Calculations on arsenic replacing aluminum (As_Al) in beta-dialuminium titanium pentaoxide [Cmcm] (1 of 12 replaced) with r²SCAN+rVV10 yield an energy of substitution of 7.1 eV.